Computed values

formula  case  theory  remark  result
Sb_Si at the MoSi2(110)/Si(001) interface  impurity sheet density 1.12×10¹⁴ cm⁻²  DFT (r2SCAN)  an idealized interface; this method failed its lab check  E(Si site, interior of Si) − E(main interface site) 0.94 eV; relative energy (Si site in the 7th atomic layer of Si vs. main interface site) 0.73 eV; dopant energy on the Si lattice site in the third Si atomic layer from the interface, relative to the primary interface site 0.13 eV; relative energy (Si site in the 2nd Si atomic layer vs. main interface site) 0.12 eV; relative energy E_rel on a lattice site in the 1st atomic plane of Si (main interface site taken as zero) 0.00 eV; energy for Si-site substitution in the MoSi2 interior with respect to the main interfacial site 2.17 eV
Ta5Si3 on Si(001), with S segregation  -  DFT (r2SCAN)  -  energy per unit interface area 1.34 J m⁻²